DFT results

When SZn (P63mc, No. 186) is calculated with r²SCAN (remark: signs depend on the cell's orientation), the ions' part of the Pockels coefficient (r33) is -0.52 pm/V, the ions' part of the Pockels coefficient (r51) is 0.27 pm/V and the ions' part of the Pockels coefficient (r13) is 0.27 pm/V.
When CH3LiO3 (Pna21) is calculated with r²SCAN and r²SCAN+rVV10 (remark: signs depend on the cell's orientation), the ions' part of the Pockels coefficient (r13) is -1.19 pm/V, the ions' part of the Pockels coefficient (r42) is -1.40 pm/V, the ions' part of the Pockels coefficient (r33) is 0.72 pm/V, the ions' part of the Pockels coefficient (r51) is -0.37 pm/V and the ions' part of the Pockels coefficient (r23) is 0.32 pm/V.
When Sr2ZnGe2OS6 (P-421m) is calculated with r²SCAN (remark: signs depend on the cell's orientation), the ions' part of the Pockels coefficient (r63) is 0.34 pm/V and the ions' part of the Pockels coefficient (r41) is 0.30 pm/V.
We ran r²SCAN on δ-NOTa (remark: signs depend on the cell's orientation) and found that its ions' part of the Pockels coefficient (r13) is -5.40 pm/V, its ions' part of the Pockels coefficient (r51) is -4.32 pm/V and its ions' part of the Pockels coefficient (r33) is -3.71 pm/V.
We ran r²SCAN on HSeY (P-6m2, No. 187) (remark: signs depend on the cell's orientation) and found that its ions' part of the Pockels coefficient (r22) is 0.65 pm/V.
We ran r²SCAN on GaOPSr (P63mc, No. 186) (remark: signs depend on the cell's orientation) and found that its ions' part of the Pockels coefficient (r33) is 1.01 pm/V, its ions' part of the Pockels coefficient (r51) is 0.58 pm/V and its ions' part of the Pockels coefficient (r13) is 0.61 pm/V.
When I2MgO6 (P21, No. 4) is calculated with r²SCAN (remark: signs depend on the cell's orientation), the ions' part of the Pockels coefficient (r22) is 5.64 pm/V, the ions' part of the Pockels coefficient (r43) is 3.41 pm/V, the ions' part of the Pockels coefficient (r32) is 3.42 pm/V, the ions' part of the Pockels coefficient (r61) is 2.84 pm/V, the ions' part of the Pockels coefficient (r12) is 2.75 pm/V and the ions' part of the Pockels coefficient (r63) is 1.17 pm/V.
When AsO8VY2 (I-4m2, No. 119) is calculated with r²SCAN (remark: signs depend on the cell's orientation), the ions' part of the Pockels coefficient (r13) is -0.75 pm/V and the ions' part of the Pockels coefficient (r51) is 0.32 pm/V.
When CsNa3P4O12·4H2O (Imm2, No. 44) is calculated with r²SCAN (remark: signs depend on the cell's orientation), the ions' part of the Pockels coefficient (r13) is -1.10 pm/V, the ions' part of the Pockels coefficient (r42) is 0.79 pm/V, the ions' part of the Pockels coefficient (r51) is -0.42 pm/V, the ions' part of the Pockels coefficient (r23) is 0.30 pm/V and the ions' part of the Pockels coefficient (r33) is -0.42 pm/V.
When Cd4SeS3 (Pmn21) is calculated with r²SCAN and r²SCAN+rVV10 (remark: signs depend on the cell's orientation), the ions' part of the Pockels coefficient (r33) is 1.22 pm/V, the ions' part of the Pockels coefficient (r23) is -0.64 pm/V, the ions' part of the Pockels coefficient (r13) is -0.64 pm/V, the ions' part of the Pockels coefficient (r51) is -0.58 pm/V and the ions' part of the Pockels coefficient (r42) is -0.57 pm/V.
When GaLaOS2 (Pca21, No. 29) is calculated with r²SCAN (remark: signs depend on the cell's orientation), the ions' part of the Pockels coefficient (r33) is 0.14 pm/V, the ions' part of the Pockels coefficient (r42) is -0.42 pm/V, the ions' part of the Pockels coefficient (r23) is -0.23 pm/V, the ions' part of the Pockels coefficient (r13) is -0.22 pm/V and the ions' part of the Pockels coefficient (r51) is -0.15 pm/V.
When ε-InSe is calculated with r²SCAN and r²SCAN+rVV10 (remark: signs depend on the cell's orientation), the ions' part of the Pockels coefficient (r22) is 0.28 pm/V.